Simulation summary

Q: What does PBE give for 3C-SiC?
A: The relative total energy (Cm phase taken as zero) is -582.8 meV/atom.

Q: What does LDA (VWN) give for ordered ZnS$_{0.5}$Se$_{0.5}$ in R3m (remark: doubtful: it includes the strain energy of another functional's geometry)?
A: The relative total energy (Cm phase taken as zero) is 5.70 meV/atom.

Task: estimate the PBEsol result for ordered CdSe$_{0.5}$Te$_{0.5}$ in R3m.
Answer: relative total energy (Cm phase taken as zero) 0.58 meV/atom

Q: What does PBEsol+SOC give for zinc-blende SiGe in F-43m (remark: doubtful: it includes the strain energy of another functional's geometry)?
A: The relative total energy (Cm phase taken as zero) is -5.41 meV/atom.

Task: estimate the PBE result for SnSi$_{2}$ in I4/mmm (remark: doubtful: it includes the strain energy of another functional's geometry).
Answer: relative total energy (Cm phase taken as zero) 228.2 meV/atom

Q: What does r²SCAN give for CuPt-ordered In$_{0.5}$Ga$_{0.5}$Sb in R3m (remark: doubtful: it includes the strain energy of another functional's geometry)?
A: The relative total energy (Cm phase taken as zero) is -231.0 meV/atom.

Q: What does TPSS give for Cd4SeTe3 in Pmm2 (remark: doubtful: it includes the strain energy of another functional's geometry)?
A: The relative total energy (Cm phase taken as zero) is -3.81 meV/atom.

Task: estimate the MACE-MPA-0 (machine-learned potential) result for wurtzite ZnS (wurtzite starting geometry).
Answer: relative total energy (Cm phase taken as zero) 3.35 meV/atom

Q: What does SevenNet-l3i5 (machine-learned potential) give for ilmenite SnCdO$_{3}$ in R$\bar{3}$?
A: The relative total energy (Cm phase taken as zero) is -121.5 meV/atom.

Q: What does r²SCAN+rVV10 give for InGaSe2 in P4/ncc (remark: doubtful: it includes the strain energy of another functional's geometry)?
A: The relative total energy (Cm phase taken as zero) is 20.70 meV/atom.

Task: estimate the PBEsol result for ordered In$_{0.5}$Al$_{0.5}$Sb in R3m.
Answer: relative total energy (Cm phase taken as zero) -1.61 meV/atom

Task: estimate the revTPSS result for ordered Mg$_{0.5}$Zn$_{0.5}$O in P3m1 (remark: doubtful: it includes the strain energy of another functional's geometry).
Answer: relative total energy (Cm phase taken as zero) -1.24 meV/atom